Simulation summary

According to r2SCAN, VNiSi [Pnma] has a cell volume per atom of 12 Å³/atom. At the PET-OMat-S (machine-learned potential) level, Y₄GeAsSe₂ [P2/m] shows a K0 of 70 GPa.